Simulation summary

formula & case & functional & energy spacing of the two most stable electronic configurations identified at an interatomic distance of 0.45 Å [eV] & energy spacing of the two most stable electronic configurations identified at an interatomic distance of 0.6 Å [eV] & energy spacing of the two most stable electronic configurations identified at an interatomic distance of 0.7 Å [eV] & energy spacing of the two most stable electronic configurations identified at an interatomic distance of 0.8 Å [eV] & energy spacing of the two most stable electronic configurations identified at an interatomic distance of 0.9 Å [eV] & energy spacing of the two most stable electronic configurations identified at an interatomic distance of 1 Å [eV] \\
\hline
an isolated pair of neutral Os and Ir atoms & lowest electronic state found & scalar-relativistic r2SCAN & 0.15 & 0.56 & 0.52 & 0.62 & 0.69 & 0.44 \\